Calculated properties

AgSbO3 (space group Fd-3m) / PBE+D3 / energy of formation: -0.98 eV per atom